{"formula": "ordered Mg₀.₅Zn₀.₅O", "sg": "#156", "case": "p-type carriers", "xc": "r²SCAN+SOC", "S (600 K, doping 1e+18 cm⁻³) [uV/K]": 763, "S (600 K, doping 1e+19 cm⁻³) [uV/K]": 565, "S (600 K, doping 1e+20 cm⁻³) [uV/K]": 368, "S (600 K, doping 1e+21 cm⁻³) [uV/K]": 175}
{"formula": "LiDyGe", "sg": "#189", "case": "negative charge carriers (e⁻)", "xc": "r²SCAN+SOC", "remark": "The undoped crystal's own electrons and holes change the coefficient by 10 μV/K or more up to 10¹⁹ per cm³ at 300 K, up to 10²⁰ at 600 K and up to 10²⁰ at 900 K, and the second set's often at heavier doping and lower temperature too. Those values hang on the overlap, and on giving electrons and holes the same relaxation time. r2SCAN can close a real gap. In the DFT code and without spin-orbit coupling, HSE06 gives these bands no gap", "S (600 K, doping 1e+18 cm⁻³) [uV/K]": -36, "S (600 K, doping 1e+19 cm⁻³) [uV/K]": -39, "S (600 K, doping 1e+20 cm⁻³) [uV/K]": -61, "S (600 K, doping 1e+21 cm⁻³) [uV/K]": -25}